Computed values

formula & system & functional & remark & ¹¹⁵In quadrupole coupling C_Q (eQV_zz/h) [MHz] \\
\hline
amorphous InGaZnO$_4$ generated with a cooling rate of 270 K/ps & In atom (bonded to 6 O at 2.14 to 2.24 Å), no defects, quench #3 & LAK on r2SCAN geometries & such values missed their lab check, which had only other elements; a learned potential made the glass & -81 \\